B2GP-PLYP-D3(BJ)//ωB97X-D3(BJ) gives electron-impact ion-pair formation from gas-phase CHF=CH giving C2HF⁺ and H⁻ (parent molecule: 2-fluorovinyl radical) (remark: not checked against measurements) a thermochemical threshold at 0 K of 12.57 eV. r2SCAN-D4//ωB97X-D3(BJ) predicts that the gas-phase ion-pair dissociation e⁻ + RhO2 → RhO⁺ + O⁻ + e⁻ (remark: not checked against measurements) has a thermochemical threshold at 0 K of 11.98 eV. CCSD(T)//ωB97X-D3(BJ) predicts that the gas-phase dissociative electron attachment e⁻ + PH2(OSiMe3) → PH2⁻ + OSiMe3 (remark: not checked against measurements) has a thermochemical threshold at 0 K of 2.78 eV. ωB97M-V//ωB97X-D3(BJ) gives the gas-phase dissociative ionization e⁻ + Sn(iPr)(NMe2)2 → Sn(NMe2)2⁺ + iPr + 2 e⁻ (remark: not checked against measurements) a thermochemical threshold at 0 K of 7.77 eV. ωB97M-V//ωB97X-D3(BJ) gives electron-impact ion-pair formation from gas-phase MoF4(NH2) producing MoF4⁻ and NH2⁺ (remark: not checked against measurements) a thermochemical threshold at 0 K of 11.59 eV. ωB97M-V//ωB97X-D3(BJ) gives the gas-phase dissociative ionization e⁻ + AsH(tBu) → AsH⁺ + tBu + 2 e⁻ (remark: not checked against measurements) a thermochemical threshold at 0 K of 11.65 eV. PBE0-D3(BJ)//ωB97X-D3(BJ) gives the gas-phase ion-pair dissociation e⁻ + CFCl2Br → CFCl2⁺ + Br⁻ + e⁻ (remark: not checked against measurements) a thermochemical threshold at 0 K of 7.39 eV. ωB97M-V//ωB97X-D3(BJ) predicts that the gas-phase dissociative electron attachment e⁻ + Sn(NMe2)2 → Sn(NMe2) + NMe2⁻ (remark: not checked against measurements) has a thermochemical threshold at 0 K of 2.05 eV.